DFT results

compound; space group; theory; electronic DOS in a window of about ±0.4 eV centered on the Fermi energy [states/eV per atom]
BiIn6SbTe4; C2/m; r2SCAN meta-GGA; 0.324